Computed values

Formula	Symmetry	Functional	Result
CuS2	Pnnm	r²SCAN+rVV10	magnetization M 0.00 μB/atom
Y2SbO2	#139	r²SCAN+rVV10	volume 19.4 Å^3/atom
CaSb2Te4	#166	r²SCAN	ε_inf 17.19
LiNiIn2	Fm-3m	r²SCAN	flat-surface solar absorptance 37 %; plasmonic quality factor −ε_1/ε_2 at 633 nm 0.00; spectral reflectance at 633 nm 56 %